Compound & Space group & System & Theory & Remark & Result \\
\hline
indium(III) telluride (In$_2$Te$_3$) & - & isolated sheet, both in-plane lattice constants changed by +2.25% & revPBE & doubtful & density of states within about 0.2 eV of the Fermi level 0.361 states/eV per atom \\
MnFeCo$_2$ & P2/m & +3% uniaxial deformation along [100], cell otherwise fixed & DFT (PBE) & doubtful & density of states within about 0.2 eV of the Fermi level 0.930 states/eV per atom \\
Hf$_5$Nb$_3$ & Pm & - & r2SCAN meta-GGA & - & density of states within about 0.2 eV of the Fermi level 1.008 states/eV per atom \\
ordered Sn$_{0.5}$Ge$_{0.5}$ & Pmma & uniaxial strain ∥ [100]: +0.8% & DFT (PBE) & doubtful & density of states within about 0.2 eV of the Fermi level 0.092 states/eV per atom \\
BaIn$_2$Al$_2$ & Imm2 & (001) in-plane biaxial strain of +3.6% & r2SCAN+D3(BJ) & - & density of states within about 0.2 eV of the Fermi level 0.315 states/eV per atom \\
ZrPtSe$_4$ & P2/m & - & rev-vdW-DF2 & - & density of states within about 0.2 eV of the Fermi level 0.094 states/eV per atom \\
Fe$_4$Co$_3$Mn & Cmmm & - & DFT (PBE) & - & density of states within about 0.2 eV of the Fermi level 0.603 states/eV per atom; spin polarisation near the Fermi level 10.58 %; largest spin moment on one atom 2.671 μB \\
Ta$_5$SbAs$_3$ & Cm & (001) in-plane biaxial strain of -1% & DFT (PBEsol) & - & density of states within about 0.2 eV of the Fermi level 0.317 states/eV per atom; energy relative to the unstrained cell 3.199 meV/atom; mean in-plane stress, positive in tension -2.834 GPa \\
ZrHf$_2$Nb$_2$N$_5$ & R3m & - & DFT-LDA & - & density of states within about 0.2 eV of the Fermi level 0.360 states/eV per atom \\
MnNiSeTe & P3m1 & on the lattice of MnZnSeTe & DFT-LDA & doubtful & density of states within about 0.2 eV of the Fermi level 0.581 states/eV per atom; mean Fermi velocity 3.097 10⁵ m/s; spin polarisation near the Fermi level 36.84 %; largest spin moment on one atom 3.861 μB \\
CuAu-type MgIn & - & - & DFT (PBE) & - & density of states within about 0.2 eV of the Fermi level 0.414 states/eV per atom; mean Fermi velocity 12.65 10⁵ m/s \\
MnFe$_4$Pt$_2$Pd$_3$ & Pm & - & DFT (PBEsol) & - & density of states within about 0.2 eV of the Fermi level 0.726 states/eV per atom; spin polarisation near the Fermi level -51.07 %; largest spin moment on one atom 3.542 μB \\
HgAl2CSi & P3m1 & at 3 GPa & DFT (PBE) & doubtful & density of states within about 0.2 eV of the Fermi level 0.357 states/eV per atom \\
Ti$_3$SeS$_2$ & P$\bar{6}$m2 & uniaxial strain ∥ [0001]: -0.5% & DFT (PBEsol) & doubtful & density of states within about 0.2 eV of the Fermi level 0.231 states/eV per atom \\
SrPbNb$_2$O$_6$ & P4/mmm & - & optB86b-vdW & - & density of states within about 0.2 eV of the Fermi level 0.319 states/eV per atom \\
PtCuAsS2 & Cmc21 & - & DFT (PBEsol) & doubtful & density of states within about 0.2 eV of the Fermi level 0.097 states/eV per atom \\
PbGe7 & P3m1 & - & GFN1-xTB (tight binding) & - & density of states within about 0.2 eV of the Fermi level 0.112 states/eV per atom \\
Mn$_3$WP$_2$As$_2$ & Pm & +3.6% biaxial (001) strain at constant perpendicular cell length & r2SCAN meta-GGA & - & density of states within about 0.2 eV of the Fermi level 0.477 states/eV per atom; spin polarisation near the Fermi level -8.60 %; largest spin moment on one atom 2.859 μB \\
SrBi & Cmcm & - & r2SCAN meta-GGA & - & density of states within about 0.2 eV of the Fermi level 0.720 states/eV per atom; mean Fermi velocity 4.310 10⁵ m/s \\
Ba$_2$FeVO$_6$ & Pmm2 & -2.4% uniaxial deformation along [100], cell otherwise fixed & DFT (PBEsol) & - & density of states within about 0.2 eV of the Fermi level 0.265 states/eV per atom; spin polarisation near the Fermi level -41.52 %; largest spin moment on one atom 3.120 μB; energy relative to the unstrained cell 6.880 meV/atom; uniaxial stress, positive in tension -7.310 GPa \\
GeTaCSn & R3m & - & optB86b-vdW & - & density of states within about 0.2 eV of the Fermi level 0.434 states/eV per atom; mean Fermi velocity 6.369 10⁵ m/s \\
titanium phosphide (TiP) & P6$_3$/mmc & lattice parameters set to TiAs values & DFT (PBE) & - & density of states within about 0.2 eV of the Fermi level 0.489 states/eV per atom \\
CoPdNi$_2$ & Pmm2 & - & DFT (PBE) & - & density of states within about 0.2 eV of the Fermi level 1.394 states/eV per atom; mean Fermi velocity 2.173 10⁵ m/s; spin polarisation near the Fermi level -78.29 %; largest spin moment on one atom 1.855 μB \\
Mo$_3$Ni & Pm$\bar{3}$m & lattice parameters set to Fe$_3$Ni values & DFT (PBE) & doubtful & density of states within about 0.2 eV of the Fermi level 0.536 states/eV per atom \\
Ni3Sn2Sb2 & Cm & - & LAK & - & density of states within about 0.2 eV of the Fermi level 0.383 states/eV per atom \\
nickel monosilicide (NiSi) & P2$_1$3 & lattice parameters set to RuSi values & DFT (PBEsol) & - & density of states within about 0.2 eV of the Fermi level 0.412 states/eV per atom \\
CuMg$_4$As$_3$ & P$\bar{6}$m2 & at p = 2 GPa & PBE+D3(BJ) & - & density of states within about 0.2 eV of the Fermi level 0.188 states/eV per atom \\
HfTaNb$_2$N$_4$ & P2/m & at p = 2.5 GPa & DFT (PBEsol) & - & density of states within about 0.2 eV of the Fermi level 0.378 states/eV per atom \\
NbWO4 & Cmmm & - & LAK & - & density of states within about 0.2 eV of the Fermi level 0.455 states/eV per atom \\
VTaO4 & Cmmm & +1% biaxial strain in the (100) plane & DFT-LDA & - & density of states within about 0.2 eV of the Fermi level 0.634 states/eV per atom; spin polarisation near the Fermi level 92.71 %; largest spin moment on one atom 1.594 μB \\
ordered Hf$_{0.5}$Zr$_{0.25}$Ti$_{0.25}$Si & Pmm2 & - & LAK & - & density of states within about 0.2 eV of the Fermi level 0.395 states/eV per atom \\
Mg$_3$Pd$_3$As$_4$ & P$\bar{4}$3m & - & DFT (PBE) & doubtful & density of states within about 0.2 eV of the Fermi level 0.536 states/eV per atom \\